Compound  Space group  Functional  zz component of the As electric-field-gradient tensor in its principal axis system [×10²¹ V/m²]  Quadrupole asymmetry parameter for arsenic  As quadrupolar coupling magnitude [MHz]  max. NQR freq. (As) [MHz]
Sc$_{6}$Sb$_{5}$As  C2/m  r2SCAN  0.62  0.23  4.63  2.34